DFT results

Crystal; Space group; Case; Functional; Remark; Result; experiment
rock-salt LiCl; Fm-3m; +3% biaxial strain in the (110) plane; PBEsol; -; theoretical electronic band gap 5.97 eV; unstrained LiCl (Fm-3m): band gap = 9.5 eV (approximate, exciton absorption not clearly separated, optical absorption)
Sn2O3; Cmcm; on the lattice of Pb2O3; HSE06@PBE; -; theoretical minimum direct band gap 2.127 eV; -
CoIr3Ni2Si3; I-4m2; -; PBEsol; -; mean atomic volume 13.8 Å³/atom; -
AlYLa2O6; Pm; -; PBE; doubtful; orientationally averaged effective hole mass (harmonic average) 2.529 m_e; -
ordered Al0.75In0.25N; Pmmm; same cell size and shape as Sc3InN4; PBEsol; -; "mean NN distance 2.188 Å; mean bond length between the Al site and its 6 nearest neighbours 2.234 Å"; -
ordered NaTa0.5Nb0.5O3; R-3; -; PBEsol; -; "minimum optical phonon frequency ω_min at the Γ point (imaginary modes negative) -112.2 cm⁻¹; ε_∞ (isotropic average) 5.710; orientationally averaged refractive index in the long-wavelength limit 2.390; signed birefringence (n_ε − n_ω) 0.025"; -
Co4FeCrGe2; R-3m; (0001)-plane biaxial strain: +2%; PBEsol; doubtful: the average over energy may be far from the value at the Fermi level itself, and can even change the other way; "electronic DOS in a window of about ±0.2 eV centered on the Fermi energy 0.481 states/eV per atom; spin polarization near the Fermi level 39.23 %"; -
Sn; R-3; -; r2SCAN; -; electronic DOS in a window of about ±0.2 eV centered on the Fermi energy 0.141 states/eV per atom; -